Computed values

With r²SCAN on r²SCAN+rVV10 geometries, we obtain for intact adsorbed HfI4 on α-cristobalite SiO2(101) slab with single (Q3) silanols at a coverage of 4.9 nm⁻² (surface coverage 0.61 nm⁻²) a ΔE_vac (adsorbate-covered minus adsorbate-free surface) of 0.36 eV.